DFT results

Task: estimate the optB88-vdW result for ZrMo$_2$Se$_6$ (P$\bar{3}$1c).
Answer: density of states within about 0.4 eV of the Fermi energy 0.556 states/eV per atom

Q: What does r2SCAN give for the (110) surface plane of Y$_2$CuGa (Fm$\bar{3}$m) (thickness t = 9.9 Å)?
A: The average nearest-neighbor distance ⟨d$_{NN}$⟩ is 2.927 angstrom, the z$_{max}$ − z$_{min}$ of the slab's atomic positions is 7.546 angstrom and the minimum interatomic distance is 2.839 angstrom.

Task: estimate the LDA result for NaLiSeO$_4$ (I$\bar{4}$).
Answer: computed largest eigenvalue gap in the neighborhood of the Fermi level 4.099 eV and computed occupied-unoccupied gap 4.099 eV

Task: estimate the PBEsol result for the (100) surface of FrAlGe (P4/nmm) (10.8 Å film).
Answer: work function Φ 2.71 eV

Task: estimate the PBEsol result for Se on the I site (Se$_{I}$) in a sheet of ZrS$_2$I$_2$ (1 in every 12 substituted).
Answer: ionisation energy 5.86 eV

Q: What does HSE06 give for La$_2$InGaO$_6$ (C2/m)?
A: The mean In–neighbor distance (6 nearest neighbors) is 2.147 angstrom and the mean Ga–neighbor distance (6 nearest neighbors) is 1.995 angstrom.

Q: What does BEEF-vdW give for In substituting for Ge in Mg2Co2Ge (P4/mbm) (25% In)?
A: The density of states within about 0.4 eV of the Fermi energy is 0.643 states/eV per atom, the DOS spin polarization near E$_F$ is 0.18 %, the net spin magnetisation per cell is 1.345 μB and the maximum spin magnetic moment on a single atom is 0.178 μB.

Task: estimate the PBEsol result for Ni on the Zn site (Ni$_{Zn}$) in LaPt$_2$Zn$_3$ (P6/mmm) (1 in every 18 substituted).
Answer: density of states within about 0.4 eV of the Fermi energy 0.471 states/eV per atom

Q: What does r2SCAN give for the (11$\bar{2}$0) surface plane of TlCdInBr$_6$ (P312) (thickness t = 10.5 Å)?
A: The surface energy per unit area is 0.15 J/m2.

Q: What does r2SCAN give for I on the Se site (I$_{Se}$) (site 1 of 4) in Cd$_3$Zn$_5$S$_4$Se$_4$ (P3m1) (1 in every 12 substituted)?
A: The cell parameter a is 4.037 angstrom, the unit-cell edge length c is 26.92 angstrom, the avg. dopant–NN distance (4 neighbors) is 2.823 angstrom and the volume change per atom is 2.187 %.

Task: estimate the WC result for Ga substituting for Zn in CaCu2Zn2 (I4/mmm) (1 in 10).
Answer: density of states within about 0.4 eV of the Fermi energy 0.441 states/eV per atom

Task: estimate the OFR2 result for a (110) film of La3CuO6 (about 10 Å thick (on the ordered crystal's own axes)).
Answer: ionisation energy 5.07 eV

Q: What does r2SCAN give for neutral antisite Be on the Cd sublattice (Be$_{Cd}$) in BeCdSSe (P3m1) (supercell of 36 atoms)?
A: The average outward relaxation of the first-neighbor shell around the defect is -0.289 angstrom and the maximum atomic displacement in the host lattice is 0.378 angstrom.

Task: estimate the PBEsol result for Hf on the In site (Hf$_{In}$) in AgInSiSe$_4$ (I$\bar{4}$) (1 in every 5 substituted).
Answer: net spin magnetisation per cell 0.926 μB and maximum spin magnetic moment on a single atom 0.327 μB

Q: What does r2SCAN+rVV10 give for Ir on the Ru site (Ir$_{Ru}$) in hexagonal perovskite NaBa$_3$Ru$_2$O$_9$ (1 in every 4 substituted) (remark: not the ground state; doubtful: it includes the strain energy of another functional's geometry)?
A: The substitution energy is 0.78 eV.

Task: estimate the r2SCAN+rVV10 result for the (100) surface plane of Sc$_2$MnRh$_3$ (Cmmm) (thickness t = 8.7 Å).
Answer: total magnetic moment per atom 0.76 μB per atom